{"compound": "Ca3Tl2Pb", "space_group": "Cmmm", "method": "r2SCAN meta-GGA", "Ca 3d contribution to N(EF) in states per eV per Ca atom": 0.26, "Tl 6s contribution to N(EF) in states per eV per Tl atom": 0.051, "Tl 6p contribution to N(EF) in states per eV per Tl atom": 0.46, "Pb 6s contribution to N(EF) in states per eV per Pb atom": 0.039, "Pb 6p contribution to N(EF) in states per eV per Pb atom": 0.60}